Computed values

r2SCAN+rVV10 predicts that Zn₅In₂Sn₅N₁₂ (Pc) has a magnetic moment per atom of 0.00 Bohr magnetons per atom.
DFT-HSE06 gives GaBO3 (P6322) a formation enthalpy of -2.14 eV atom⁻¹.
GW (G0W0 from r2SCAN) gives Au4PaSb3P8F48 (P-1) (start: r²SCAN) a calculated band gap Eg of 7.74 eV.
DFT-r2SCAN predicts that a (101̄2)-oriented surface of Sc₂Re₃Al (P6₃/mmc) has a work function φ of 3.89 eV.
DFT-r2SCAN predicts that the (120) surface of AlSiCN (Pmn21) has a specific surface energy of 2.59 J m-2.
DFT-r2SCAN predicts that Ca₃AgSi₃ (C2/m) has a formation enthalpy of -0.55 eV atom⁻¹.
DFT-r2SCAN gives CsGaTiO₄ (Pna2₁) a formation enthalpy of -2.63 eV atom⁻¹.
DFT-r2SCAN gives RhPd₂As₆ (P2₁/c) a magnetic moment per atom of 0.00 Bohr magnetons per atom.